{"compound": "InSb (110) covered by TaC (100)", "method": "r2SCAN+rVV10", "shortest interatomic distance across the interface [Å]": 2.66, "interface dipole (ID) [eV]": -0.74}
{"compound": "Fm-3m Co(100) on P42/nmc HfO2(001)", "method": "r2SCAN+rVV10", "shortest interatomic distance across the interface [Å]": 2.05, "interface dipole (ID) [eV]": -0.18}
{"compound": "NiO (100) covered by ZrSiSe (001)", "method": "r2SCAN+rVV10", "shortest interatomic distance across the interface [Å]": 3.01, "interface dipole (ID) [eV]": 0.22}
{"compound": "Ca4Sb2O (001) covered by ZrPtGe (001)", "method": "r2SCAN+rVV10", "shortest interatomic distance across the interface [Å]": 2.75, "interface dipole (ID) [eV]": 1.24}
{"compound": "c-BN (110) covered by Sb (0001)", "method": "r2SCAN+rVV10", "shortest interatomic distance across the interface [Å]": 3.40, "interface dipole (ID) [eV]": 0.08}
{"compound": "AlInN2 (100) [wurtzite (11-20)] covered by Ca (100)", "method": "r2SCAN+rVV10", "shortest interatomic distance across the interface [Å]": 2.17, "interface dipole (ID) [eV]": -1.72}
{"compound": "rhombohedral CuAlO2 (01-12) covered by ZrAl3 (001)", "method": "r2SCAN+rVV10", "shortest interatomic distance across the interface [Å]": 1.84, "interface dipole (ID) [eV]": 0.31}
{"compound": "BaAu2P4 (001) covered by NiGe (101)", "method": "r2SCAN+rVV10", "shortest interatomic distance across the interface [Å]": 2.16}
{"compound": "CaB2O4 (101) covered by Ta4N5 (100)", "method": "r2SCAN+rVV10", "shortest interatomic distance across the interface [Å]": 2.05, "interface dipole (ID) [eV]": 0.50}
{"compound": "CsAuCl3 (001) covered by SmRh (100)", "method": "r2SCAN+rVV10", "shortest interatomic distance across the interface [Å]": 2.54, "interface dipole (ID) [eV]": -0.11}
{"compound": "ZrTe (10-11) covered by ZrSi2 (001)", "method": "r2SCAN+rVV10", "shortest interatomic distance across the interface [Å]": 2.62, "Φ(ZrSi2) − Φ(ZrTe) [eV]": 1.20}
{"compound": "SiC (110) [F-43m] covered by NiSi2 (110)", "method": "r2SCAN+rVV10", "shortest interatomic distance across the interface [Å]": 1.91, "interface dipole (ID) [eV]": -0.55}
{"compound": "La2SiO5 (010) covered by TiC (100)", "method": "r2SCAN+rVV10", "shortest interatomic distance across the interface [Å]": 1.96, "interface dipole (ID) [eV]": 1.37}
{"compound": "Ba2TiO4 (10-1) covered by WN (0001)", "method": "r2SCAN+rVV10", "shortest interatomic distance across the interface [Å]": 2.07, "interface dipole (ID) [eV]": 3.48}
{"compound": "ZnGeN2 (010) covered by Nb (100)", "method": "r2SCAN+rVV10", "shortest interatomic distance across the interface [Å]": 2.00, "interface dipole (ID) [eV]": -1.00}
{"compound": "MgSiAs2 (001) covered by MoP (10-11)", "method": "r2SCAN+rVV10", "shortest interatomic distance across the interface [Å]": 2.44, "interface dipole (ID) [eV]": -0.89}